{"compound": "(2×1)-reconstructed Si(100) surface with one Cl per dimer atom, of which 3.4 per nm² are then replaced with F", "system": "recoil ejection of F from the surface, F recoil perpendicular to and away from the surface, site 0.42 Å below the outermost atom, 1 F–Si surface bond, cell area 1.18 nm², 0 K", "method": "r2SCAN molecular dynamics", "remark": "this method missed its lab check on differences between elements' cohesive energies", "energy threshold for recoil-induced ejection (E_thr) [eV]": 6.74, "threshold recoil energy as a multiple of the removal energy without relaxation": 1.17}